Simulation summary

| Crystal | System | Functional | Remark | Result |
|---|---|---|---|---|
| Ti(NMe2)4 adsorbed on bare In0.5Ga0.5As(110) | molecular adsorption, coverage 0.51 nm⁻² | r2SCAN+rVV10 | this method missed its lab check; the alloy is an ordered stand-in | energy of adsorption, negative when adsorption is favorable -1.55 eV |
| SiHCl$_{3}$ adsorption on clean Ia-3 In$_{2}$O$_{3}$(111) | molecular adsorption, coverage 0.56 nm⁻² | HSE06-D3//r2SCAN+rVV10 | not checked against measurements; at best metastable, as a reacted form is lower in r2SCAN+rVV10 | energy of adsorption, negative when adsorption is favorable -1.55 eV |
| Cu(Me-amd) adsorbed on Al-terminated θ-CuAl2(001) precovered with 16.4 H per nm² | 1.46 nm² cell, Me-amd: N,N'-dimethylacetamidinate | rev-vdW-DF2 | this method missed its lab check on clean surfaces; the surface itself rearranges; the layer rearranges into a higher form than its reference, and a lower one may exist; an adsorbed state may be short-lived; it may split as it lands; the search may have missed a lower arrangement of the layer; may include a further rebuilding of the surface | E$_{ad}$ (negative = bound) -4.45 eV; E$_{ads}$ − E$_{ads}$(clean surface), positive if weaker -0.03 eV |
| IrF$_{6}$ adsorbed on CO-precovered Ir(211) with 7.3 CO per nm² | cell cross-section 1.09 nm^2 | optB88-vdW//rev-vdW-DF2 | the same calculation in rev-vdW-DF2 missed its lab check on clean surfaces; the layer has a lower arrangement that the search missed | E$_{ad}$ (negative = bound) -2.87 eV |
| Ti(OiPr)4 adsorbed on bare MgO(100) | molecular adsorption, coverage 0.57 nm⁻² | rev-vdW-DF2//r2SCAN+rVV10 | not checked against measurements | energy of adsorption, negative when adsorption is favorable -1.97 eV |
| EtOH adsorbed on bare monoclinic ZrO2(001) | molecular adsorption, coverage 0.93 nm⁻² | ωB97M-V//r2SCAN+rVV10 | the surface is metastable, as it has a lower form; at best metastable, as a reacted form is lower in r2SCAN+rVV10 | energy of adsorption, negative when adsorption is favorable -1.80 eV |
| SiI3CH3 adsorbed on Si/Ti-terminated Ti5Si3(0001) | - | rev-vdW-DF2 | this method missed its lab check; the program warned about an electronic state; some starts fell apart, so it may be short-lived | E$_{ad}$ (negative = bound) -1.81 eV; formation energy relative to CH$_{4}$(g), SiH$_{4}$(g), HI(g) and H$_{2}$(g) -3.77 eV |
| NH$_{3}$ adsorbed on CO-precovered Ru(0001) with 9.8 CO per nm² | cell cross-section 1.02 nm^2 | r2SCAN+rVV10//rev-vdW-DF2 | the same calculation in rev-vdW-DF2 missed its lab check on clean surfaces | E$_{ad}$ (negative = bound) -1.84 eV; E$_{ads}$ − E$_{ads}$(clean surface), positive if weaker -0.54 eV |
| H$_{2}$ on unpassivated, bare Al(111) | molecular adsorption, coverage 0.91 nm⁻² | vdW-DF2 | the same calculation in r2SCAN+rVV10 missed its lab check | energy of adsorption, negative when adsorption is favorable -0.05 eV |
| SiHCl$_{3}$ adsorbed on the Si-terminated Mo$_{3}$Si(110) surface pre-covered by 11.8 N nm⁻² | cell cross-section 1.35 nm^2 | rev-vdW-DF2 | this method missed its lab check on clean surfaces; the surface itself rearranges; the layer rearranges into a lower form than its reference; may include a further rebuilding of the surface | E$_{ad}$ (negative = bound) -0.47 eV |
| methanol vapor adsorbed on unpassivated Au(111) | molecular adsorption, coverage 0.86 nm⁻² | r2SCAN+rVV10 | this method missed its lab check; the real surface's reconstruction is left out | energy of adsorption, negative when adsorption is favorable -0.47 eV |
| SiHCl$_{3}$ on rutile-phase SnO$_{2}$(110) bearing 4.7 singly coordinated OH and 4.7 bridging OH per nm² | molecular adsorption, coverage 0.78 nm⁻² | ωB97M-V//r2SCAN+rVV10 | not checked against measurements; depends on the slab's thickness | energy of adsorption, negative when adsorption is favorable -0.52 eV |